DFT results

Q: What does MACE-MPA-0 (machine-learned potential) give for anti-CdI2-type W2C (under biaxial strain of +0.8% in the (0001) plane)?
A: The energy relative to the unstrained cell is 2.052 meV/atom and the mean in-plane stress, positive in tension is 3.264 GPa.

Q: What does GGA-PBE give for ordered Sn0.125Si0.875 (Pm) (under biaxial strain of -0.75% in the (100) plane)?
A: The energy relative to the unstrained cell is 1.512 meV/atom and the mean in-plane stress, positive in tension is -1.482 GPa.

Q: What does GGA-PBE give for SiGeN2O (Cc) (ε_[100] = -1%, uniaxial)?
A: The energy relative to the unstrained cell is 0.914 meV/atom and the uniaxial stress, positive in tension is -1.912 GPa.

Q: What does revPBE give for a two-dimensional structure of SnSb2S2Te2 (-0.5% in-plane biaxial strain)?
A: The energy relative to the unstrained cell is 0.285 meV/atom and the mean in-plane stress, positive in tension is -0.359 N/m.

Q: What does PET-OMat-S (machine-learned potential) give for Hf2Ta3C5 (R-3m) (ε_[1-100] = -1%, uniaxial)?
A: The energy relative to the unstrained cell is 1.584 meV/atom and the uniaxial stress, positive in tension is -4.345 GPa.

Task: estimate the GFN1-xTB (tight binding) result for ordered W0.75Mo0.25S2 (Pmm2) (under biaxial strain of -3.6% in the (010) plane).
Answer: energy relative to the unstrained cell 33.59 meV/atom and mean in-plane stress, positive in tension -9.296 GPa

Q: What does PET-MAD-S 1.6 (machine-learned potential) give for In4AlGaSb6 (P3m1) (-2.4% biaxial strain in the (0001) plane)?
A: The energy relative to the unstrained cell is 11.32 meV/atom and the mean in-plane stress, positive in tension is -2.329 GPa.

Q: What does r²SCAN give for ordered In0.875Al0.125N (Pm) (under biaxial strain of -0.5% in the (001) plane)?
A: The energy relative to the unstrained cell is 0.770 meV/atom and the mean in-plane stress, positive in tension is -1.426 GPa.

Task: estimate the r²SCAN result for Sn6SSe3Te2 (C2/m) (+2.4% biaxial (001) strain at constant perpendicular cell length).
Answer: energy relative to the unstrained cell 10.65 meV/atom and mean in-plane stress, positive in tension 2.366 GPa

Q: What does r²SCAN give for marcasite-type OsP2 (ε_[100] = +1%, uniaxial)?
A: The energy relative to the unstrained cell is 1.692 meV/atom and the uniaxial stress, positive in tension is 3.690 GPa.

Q: What does GGA-PBEsol give for ordered In0.75Al0.25Sb (Cm) (+3% biaxial (010) strain at constant perpendicular cell length)?
A: The energy relative to the unstrained cell is 17.92 meV/atom and the mean in-plane stress, positive in tension is 2.755 GPa.

Task: estimate the PET-MAD-S 1.6 (machine-learned potential) result for SnGeSi4 (Imm2) (under biaxial strain of +0.5% in the (001) plane).
Answer: energy relative to the unstrained cell 0.435 meV/atom and mean in-plane stress, positive in tension 0.603 GPa